Calculated properties

## the gas-phase dissociative electron attachment e⁻ + BMe2(CH2SiMe3) → BMe2⁻ + CH2SiMe3
B2GP-PLYP-D3(BJ)//ωB97X-D3(BJ) results
remark: not checked against measurements
0 K thermochemical threshold energy: 4.47 eV

## the gas-phase dissociative electron attachment e⁻ + CoCp(CO)(py) → CoCp(CO)⁻ + pyridine, py: pyridine
PBE0-D3(BJ)//ωB97X-D3(BJ) results
remark: not checked against measurements; a ground state's spin is unsure
0 K thermochemical threshold energy: -0.19 eV

## gas-phase dissociative ionization e⁻ + V(NtBu)I3 → VI3 + NtBu⁺ (rearranged) + 2 e⁻
PBE0-D3(BJ)//ωB97X-D3(BJ) results
remark: not checked against measurements; the double hybrid and the other functionals disagree
0 K thermochemical threshold energy: 9.72 eV

## electron-induced heterolytic dissociation TaF$_5$(NH$_3$) → TaF$_5$⁻ + NH$_3$⁺ in the gas phase
CCSD(T)//ωB97X-D3(BJ) results
remark: not checked against measurements
0 K thermochemical threshold energy: 10.31 eV